DFT results

With DFT (r2SCAN), we obtain for Y3CmV4O16 [C222] a site moments (Cm) of 6.42 μB. Calculations on PuNi [Cmcm] with DFT (r2SCAN) yield a site moments (Pu) of 4.84 μB and a site moments (Ni) of -0.18 μB.